Computed values

LAK on r2SCAN geometries gives an O atom (bonded to 1 In and 2 Zn; 3.29 Å from the defect) at interstitial H (charge -1; as a hydroxyl; nearest metals Zn at 2.6 Å, Zn at 2.6 Å, In at 2.7 Å, Ga at 2.8 Å and Ga at 3.1 Å) in low-density amorphous structure of InGaZnO4 at 4.75 grams per cubic centimetre (remark: such values missed their lab check; a learned potential made the glass; metals trap two of the electrons, and in HSE06 such forms are almost never as stable as charge +1) a ¹⁷O quadrupolar coupling constant C_Q of 4.77 MHz.
r²SCAN gives O on N's site in a stack of monoclinic HfO2(010) between TiN(001) electrodes with 3.7 more O per nm² (at interface 1 in the electrode's terminating plane, bound to 5 Ti, defect density 9.4×10¹³ per cm²) (remark: one site in one model) a shortest bond distance from the O atom, to a neighboring Ti of 2.1 Å and a Bader charge of the O atom of -1.38 e.
r2SCAN ΔSCF on r2SCAN+rVV10 geometries gives an F atom (in F5Mo; bonded to Mo; F-Mo 1.90 Å; one of 4 alike) of the adsorbed product of the step N-H* + MoF6 → N-MoF5* + HF on NH2/NH-terminated β-Si3N4(0001) with 6.0 NH2 nm⁻² and 6.0 NH nm⁻² (surface concentration Γ = 0.67 nm⁻²) (remark: not checked against measurements; the product may have lower forms) a F 1s core-electron binding energy shift (ΔCEBE) relative to F bound to Mo in an isolated MoF6 molecule of -5.25 eV, an initial-state contribution to the F 1s core-level shift relative to F bonded to Mo in gas-phase MoF6 of -4.11 eV and an electronic relaxation part of the fluorine 1s XPS shift, referenced to F attached to Mo in MoF6 vapour of -1.14 eV.
rev-vdW-DF2//r2SCAN+rVV10 gives bis(ethylcyclopentadienyl)ruthenium adsorbed on a full inhibitor layer of 1-hexyne (bound by BuCCH → C6H9* + ½ H2; 6.3 per nm²), less one molecule per cell, on bare Ru(0001) slab (1.57 nm² surface unit cell) (remark: not checked against measurements) a molecular adsorption energy (negative if bound) of -0.55 eV.
ωB97X-D3(BJ) gives the transition state of the gas-phase oxidative addition Rh(acac)(CO) + CH3OH → RhH(CH3O)(acac)(CO) (singlet path; acac: acetylacetonate) an O-H distance (breaking bond) of 1.54 Å, an O–H Mayer BO (bond being broken) of 0.27, a Rh-O distance (forming bond) of 2.02 Å, a Rh–O Mayer bond order (forming bond) of 0.60, a Rh-H distance (forming bond) of 1.53 Å and a Rh–H Mayer bond order (forming bond) of 0.75.
PBE0-D3(BJ)//ωB97X-D3(BJ) predicts that gaseous AlMe(NHMe) (name: methyl(methylamido)aluminium) (remark: not checked against measurements) has an ionization energy without geometry relaxation of 7.25 eV, an adiabatic ionisation potential (AIP) of 6.38 eV, a vertical electron affinity (VEA) of 0.52 eV, an AEA of 0.87 eV and an anion vertical detachment energy of 1.12 eV.
HSE06+rVV10 on r2SCAN+rVV10 geometries gives one Cd atom on free-standing pristine monolayer 1H-WSe2 (remark: not checked against measurements) a through-sheet diffusion barrier from where the atom lands of 5.74 eV.
DD-r2SCAN gives an interstitial C atom in AlN (spin-polarized, total moment 0 μB at charge state +4 and 1 μB at charge state +3) (remark: one charge is never the lowest (negative U); the same atoms are lower as another defect; an unsure charge correction; such values missed their lab check) an emission bandwidth at 0 K for electron capture by a center of charge +4 of 0.64 eV.
LAK on r2SCAN geometries gives an O atom (bonded to 3 Ga; 3.05 Å from the defect) at interstitial H (charge -1; as a hydroxyl; nearest metals Ga at 2.5 Å, Ga at 2.5 Å, Ga at 2.5 Å, In at 2.5 Å and Ga at 3.1 Å) in amorphous In-Ga oxide (In:Ga = 1:1) (remark: such values missed their lab check; a learned potential made the glass; metals trap two of the electrons, and in HSE06 such forms are almost never as stable as charge +1; includes a lasting rearrangement of the glass) a ¹⁷O quadrupolar coupling constant C_Q of 2.32 MHz.
r2SCAN+rVV10 with HSE06 band edges predicts that a Ca substitutional on Mo in 2H-MoS2 (P6_3/mmc) (remark: such peaks were too low in GaN) has an E_em (radiative h⁺ capture, initial charge -2) of 0.74 eV.
HSE06 (relaxed in HSE06) predicts that O interstitial in an amorphous In-Ga mixed oxide (In:Ga = 1:5 by moles of metal) (at a site where it rests at charge 0 as a peroxide ion, with O bonded to Ga at 1.88 Å, In at 2.13 Å, and O bonded to Ga at 1.86 Å, Fermi level at the conduction band minimum, against ½O2) (remark: a learned potential made the glass; not checked against measurements, and a related check on crystals missed; one site in one model) has a formation energy in charge state 0 of 1.01 eV and a formation energy in charge state -1 of 0.06 eV.
optB88-vdW//rev-vdW-DF2 gives OH* dissociation to H* and O* on the Ir(111) surface (remark: not checked against measurements) an energy of reaction with all species adsorbed separately of -0.25 eV.
rev-vdW-DF2 gives the reaction PtF4* → PtF3* + F* on Si-terminated PtSi(011) (axes b < a < c) (remark: further bonds break past the saddle) a platinum-fluorine distance in the activated complex (bond being broken) of 2.30 Å, a ν‡ (magnitude of the imaginary frequency, fixed slab) of 73 cm-1, a q_ads(TS), net Bader charge of -1.74 e and a ZPVE correction to the forward barrier height of -0.03 eV.
harmonic transition-state theory on RPBE//rev-vdW-DF2 gives the surface reaction NH* + O* → OH* + N* on the Si-terminated NbSi2(10-12) surface (remark: the surface itself rearranges) a log10 of the forward reaction rate per site in s⁻¹ at unit coverages and 200 °C of 3.3, a log10 of the forward reaction rate per site in s⁻¹ at unit coverages and 300 °C of 5.0, a log10 of the forward reaction rate per site in s⁻¹ at unit coverages and 400 °C of 6.2 and a log10(k_rev/s⁻¹) at 300 °C, per site at unit coverages of 11.0.
RPBE + harmonic transition-state theory on rescaled r2SCAN geometries and vibrations gives diffusion of interstitial O in Cu (Fm-3m) (remark: the same calculation in r2SCAN missed its lab check on diffusivities) a log₁₀ D (D in m²/s) at 100 °C of -12.5, a log₁₀ D (D in m²/s) at 400 °C of -9.8, a log₁₀ D (D in m²/s) at 800 °C of -8.5, an Arrhenius activation energy E_a of diffusion at 400 °C of 0.46 eV and a base-10 logarithm of the Arrhenius prefactor for diffusion in m²/s at 400 °C of -6.3.
r2SCAN + SOC + a Boltzmann size-effect model gives LiIrIn2 (Fm-3m) (orientation-averaged, single crystal, diffuse surface scattering (p = 0)) (remark: not checked against measurements; its bulk resistivity comes from a calculation that missed its lab check) a square-wire resistivity at 295 K and 5 nm linewidth of 30.4 μΩ·cm, a square-wire resistivity at 295 K and 10 nm linewidth of 20.3 μΩ·cm, a square-wire resistivity at 295 K and 20 nm linewidth of 15.2 μΩ·cm and a square-wire resistivity at 295 K and 50 nm linewidth of 12.3 μΩ·cm.
harmonic transition-state theory on RPBE//rev-vdW-DF2 gives Al(CH3)2F* → Al(CH3)2* + F* on Mo(110) a log10(k_rev/s⁻¹) at 300 °C, per site at unit coverages of 11.2 and a reactive sticking coefficient at 300 °C (log10) of -2.8.
a collision-limit estimate on PBE0-D3(BJ) gives the gas-phase reaction MoF(OH)4 → MoF(OH)3 + OH (remark: not checked against measurements) a log₁₀ of the upper-bound high-pressure-limit rate coefficient in s⁻¹ at 200 °C of -18.2, a log₁₀ of the upper-bound high-pressure-limit rate coefficient in s⁻¹ at 300 °C of -11.9 and a log₁₀ of the upper-bound high-pressure-limit rate coefficient in s⁻¹ at 400 °C of -7.5.
ωB97M-V//PBE0-D3(BJ) predicts that the gas-phase reaction Al(N(CH3)2)F2 → AlHF2 + CH3NCH2 (remark: not checked against measurements) has a Δ_rH(298 K) of 175.6 kJ mol⁻¹.
r²SCAN gives an O atom (bonded to 3 In; 2.93 Å from the defect) at an O vacancy holding one H (charge +1; as H on metal; the missing O was bonded to 3 In and 1 Zn; nearest metals In at 2.1 Å, In at 2.2 Å, Zn at 2.4 Å, In at 2.8 Å and In at 3.4 Å) in amorphous In-Ga-Zn-O (In:Ga:Zn = 10:1:1) (remark: such values missed their lab check; a learned potential made the glass) a ¹⁷O quadrupolar coupling constant C_Q of 5.48 MHz and a quadrupolar asymmetry parameter η_Q of 0.27.
LAK + Landauer transport gives the Σ5 (210)[001] symmetric tilt grain boundary in rock-salt HfN (remark: the same calculation in r2SCAN missed its lab check on pure metals' clean boundaries) a resistance–area product (RA) of 1.13 fΩ m², a mean electron reflectance of 55.9 % and a Landauer G/A of 0.4935 ×10¹⁵ S/m².
HSE06 + Boltzmann transport with a constant mean free path predicts that YAuSn (P6_3mc) (structure optimized with r2SCAN) (remark: the same calculation in r2SCAN missed its lab check; the mean Hall coefficient's sign depends on the scattering that is assumed) has a 295 K ordinary Hall coeff. (low field, B along a, − for electrons, + for holes) of -66.8 ×10⁻¹⁰ m³/C, an ordinary weak-field Hall coefficient at 295 K with the field along the c axis (negative for electron-like carriers) of 26.9 ×10⁻¹⁰ m³/C and an ordinary Hall coefficient R_0 in the weak-field limit at 295 K, averaged over directions (negative for electron-like carriers) of -35.6 ×10⁻¹⁰ m³/C.
PBEsol (partly with r2SCAN force constants) + T-matrix and Boltzmann transport predicts that an O substitutional on P in zinc-blende BP (charge 0, 1 unpaired e⁻, defect conc. 1E20/cm³, temp. 300 K, BTE-RTA) (remark: the same calculation in r2SCAN missed its lab check; leaves out scattering by the defect's spin or reorientation; from a small supercell, whose images affect the defect strongly) has a cut-off frequency below which phonon modes account for 50% of the lattice heat conduction of 3.9 THz and a phonon mean free path (MFP) at which cumulative κ reaches 50% of the total of 670 nm.
r2SCAN+rVV10 predicts that the reaction Si-O + H2O → Si-OH + H-O of one molecule with one Si-O bond in amorphous Si4O5N2 (at one 1.65 Å bond picked for a low transition state, with the attacked Si bonded to 2 O and 2 N, and the leaving O to 2 Si at an angle of 91° to the bond) (remark: this method missed its lab check on reaction energies; a learned potential made the glass) has a ΔE_rxn (vs. free molecule + empty glass, negative = favourable) of -1.21 eV.
r²SCAN gives substitutional Mn on the Zn site at the (111) intrinsic stacking fault in ZnTe (F-43m) (defect charge of 0) a Bader charge of Mn at the site nearest the fault plane of 0.97 e, a shortest interatomic distance from Mn at the site adjacent to the fault plane (closest site) of 2.717 Å, a manganese Bader net charge away from the fault (bulk-like site) of 0.97 e, a Mn nearest-neighbour distance far from the fault plane of 2.711 Å and a relaxation volume Ω_rel in the bulk-like region distant from the fault of 6.1 Å^3.
ωB97M-V//ωB97X-D3(BJ) predicts that the product complex of the gas-phase protolysis InCp + HCOOH → In(HCOO) + CpH (S = 0) (remark: not checked against measurements) has a H(298 K) − ΣH(free reactants, 298 K) of -30.7 kJ mol⁻¹.
r2SCAN+rVV10 gives aniline adsorbed on fluorinated monoclinic ZrO2(-111), with 18.0 F per nm² (undissociated, 0.75 molecules/nm²) (remark: the surface is metastable, as it has a lower form; a bond of the surface opens) a total Bader charge summed over the adsorbate atoms, net of nuclear charge of 0.17 e and a vacuum level shift ΔE_vac due to adsorption of -0.67 eV.
r2SCAN+rVV10 predicts that 1,3-cyclohexadiene adsorbed on α-cristobalite SiO2(101) with 4.9 single silanols per nm² (undissociated, 0.61 molecules/nm²) has a substrate deformation energy E_def,sub of 0.07 eV, a ΔE_def of the adsorbate of 0.00 eV, an adsorbate-surface interaction energy E_int at the adsorbed geometry of -0.66 eV and a change in nonlocal dispersion energy on adsorption of -0.27 eV.
ωB97X-D3(BJ) gives gaseous HSCH2CH2SH (name: 1,2-ethanedithiol) a ZPE of 2.073 eV.
r2SCAN+rVV10 gives h-BN-like AlN with 8.33% B substitution on the cation sublattice, layers constrained to be planar (-1% biaxial strain relative to the wurtzite phase's (0001) plane, one Al44B4N48 SQS cell) (remark: not checked against measurements) a cell length a of 3.031 Å and a c-axis lattice constant of 4.657 Å.
harmonic transition-state theory on optB88-vdW//rev-vdW-DF2 predicts that the reaction Si2H6* → SiH3SiH2* + H* on Si-terminated tetragonal MoSi2(112) precovered with 12.1 O per nm² (1.24 nm² cell) (remark: the same calculation in rev-vdW-DF2 missed its lab check on clean surfaces' barriers; the layer has a lower arrangement that the search missed; the surface itself rearranges; may include a further rebuilding of the surface) has a decadic logarithm of the reactive sticking coefficient at 300 °C in the absence of blocking by the layer of -7.8.
r²SCAN gives W migration by the interstitial mechanism in Ta2N (P-31m) a q_Bader(W) at the transition state of -0.32 e, a local magnetic moment on W in the transition state of 0.0 μB, a V_rel (saddle point) of 21.2 Å^3, a nearest tungsten-nitrogen distance at the transition state of 2.09 Å and a nearest tungsten-tantalum distance at the transition state of 2.30 Å.